First-principles data

A neutral C atom on Si's site in clean Si(001)-2×1, strained by +1.5% in its plane (2.44 nm² cell) was studied in r²SCAN+rVV10 (remark: this method missed its lab check), where its segregation energy from the ninth atomic layer to the second atomic layer, negative if favorable equals -0.43 eV.
A neutral Al atom on C's site in H-passivated diamond(001) (2×1) (1.01 nm² cell) was studied in rev-vdW-DF2//r²SCAN+rVV10 (remark: r2SCAN+rVV10 missed its lab check), where its segregation energy from the ninth to the second atomic layer, negative if favourable equals -3.31 eV, its third-layer segregation energy between the dimer rows, referenced to the ninth layer, negative if favourable equals -2.35 eV, its energy change on moving the atom from the ninth to the fourth layer, between dimer rows equals -1.36 eV, its ΔE(9→4) under a dimer row, negative when favorable equals 0.99 eV, its energy of the atom in the sixth layer relative to the ninth layer equals -0.03 eV and its E<sub>seg</sub>(L9→L1), that site's H going to ½ H<sub>2</sub>(g), negative if favourable equals -3.92 eV.